Simulation summary

TiV19O20 in P-1 by r2SCAN+U → bulk modulus 185 GPa